Compound  Case  Method  Length of the new Cl-Si bond in the product [Å]
(101) surface of α-cristobalite SiO2 with 4.9 F/nm²  ligand transfer F* + SnCl2 → Cl* + SnFCl, which hands Cl to a top Si atom (originally bonded to 3 O and 1 F), lateral cell area of 1.63 nm²  r2SCAN+rVV10  2.01